[RPBE] Hg2PBr (R3m) (remark: doubtful: it includes the strain energy of another functional's geometry): E_f = 0.01 eV/atom
[DFT-PBE] Fe3SSe2 (P-6m2): unit-cell parameter a = 3.713 Å, cell length c = 15.29 Å, calculated density = 6.504 g/cm³, average nearest-neighbour interatomic distance = 2.428 Å